{"compound": "Lu5Ru2O12", "space_group": "C2/m", "method": "r2SCAN and PBEsol+U", "maximum polar LO phonon wavenumber [cm-1]": 798}
{"compound": "B2H6", "space_group": "P2_1/c", "method": "r2SCAN+rVV10", "one-dimensional rms displacement of B atoms at 0 K [Å]": 0.101, "one-dimensional rms displacement of H atoms at 0 K [Å]": 0.175}
{"compound": "CsNa2Be6(BO3)5", "space_group": "C2", "method": "HSE06 hybrid DFT", "high-frequency dielectric constant": 2.37, "refractive index n": 1.54, "birefringence Δn": 0.044, "below-bandgap Fresnel reflectance": 0.045, "electronic polarizability αe [Å³ per formula unit]": 24.2}
{"compound": "Li2EuSiO4", "space_group": "P3_121", "method": "PBEsol+U", "maximum polar LO phonon wavenumber [cm-1]": 946}